| compound | symmetry | case | functional | remark | result |
|---|---|---|---|---|---|
| KY2CuS4 | Cmcm | (131) facet | r2SCAN+rVV10 | - | surface energy σ 0.76 J/m^2 |
| InAs: InAs with 4 As added, in charge state +1, structure cc106a | - | - | PBEsol | - | energy relative to the starting structure -0.30 eV |
| La3SbS3 | P2_13 | - | r2SCAN+rVV10 | - | magnetic moment 0.00 μB per atom |
| tetragonal BiOI | P4/nmm | (001) surface | r2SCAN+rVV10 | - | VBM depth below vacuum (semi-local functional) 6.55 eV; electron affinity (semilocal DFT) 4.54 eV |
| LiMg2Si | Fm-3m | - | r2SCAN | - | magnetic moment 0.00 μB per atom |
| Si-face 3C-SiC(111) with mixed H/I/OLi termination (1/3 ML each) under −0.5% strain | - | - | PBEsol | counted from the hydrogen-terminated face | surface stress change Δτ -1.20 N/m |
| Cs2Ta3SnSb4 | R-3m | (0001) facet | r2SCAN+rVV10 | - | E_vac − E_F 1.43 eV |
| LaLuTe3 | Fddd | - | r2SCAN+rVV10 | - | E_f -1.64 eV per atom |